Simulation summary

Calculations on GaNaRb2F6 [#225] with r²SCAN yield a K_0 of 49 GPa.

With the RPA on formation and cohesion (on r2SCAN's orbitals), we obtain for BeSr2O3 [#64] a RPA energy of formation ΔE_f of -3.03 eV atom⁻¹ and a cohesive energy E_coh from ACFDT-RPA of 5.30 eV atom⁻¹.